layer of Al adatoms on the Al-terminated (10-11) surface of Ni2Al3, 1.21 nm² cell | rev-vdW-DF2 (remark: not checked against measurements) | average formation energy per adsorbate at a coverage of 0.8 nm⁻², relative to bulk Al -0.08 eV | average formation energy per adsorbate at a coverage of 2.5 nm⁻², relative to bulk Al -0.16 eV | average formation energy per adsorbate at a coverage of 4.1 nm⁻², relative to bulk Al -0.11 eV
F-adsorbed RuSi(110) (CsCl-type, mixed Ru/Si termination), 0.97 nm² cell | r²SCAN+rVV10//rev-vdW-DF2 (remark: not checked against measurements; may be too high, as it was run without spin) | adsorbate formation energy averaged over the layer, 1.0 nm⁻², with the chemical potential set by F2(g) -3.65 eV | adsorbate formation energy averaged over the layer, 4.1 nm⁻², with the chemical potential set by F2(g) -3.57 eV | adsorbate formation energy averaged over the layer, 6.2 nm⁻², with the chemical potential set by F2(g) -3.55 eV | adsorbate formation energy averaged over the layer, 8.2 nm⁻², with the chemical potential set by F2(g) -3.52 eV
an adlayer of TaCp on N-terminated ε-TaN(10-11), 1.12 nm² cell | optB88-vdW//rev-vdW-DF2 (remark: not checked against measurements; a forced packing, past saturation) | mean reaction energy per adsorbate for forming the adlayer from Ta(s), CH4(g) and H2(g), at 5.4 nm⁻² 5.15 eV
CH3C on NiSi(111) with mixed Ni/Si termination, 1.16 nm² cell | RPBE//rev-vdW-DF2 (remark: not checked against measurements) | E_f per adsorbate at 0.9 nm⁻² (average, referenced to CH4(g) and H2(g)) 2.20 eV | E_f per adsorbate at 3.5 nm⁻² (average, referenced to CH4(g) and H2(g)) 2.39 eV | E_f per adsorbate at 5.2 nm⁻² (average, referenced to CH4(g) and H2(g)) 2.47 eV